DFT results

We ran HSE06 hybrid DFT on ordered Ba₂SiSe₀.₅S₃.₅ (P1) (remark: doubtful: it includes the strain energy of another functional's geometry) and found that its energy relative to the composition-weighted average of Ba₂SiSe₄ and Ba₂SiS₄ in their P21/m forms is 7.870 meV per atom.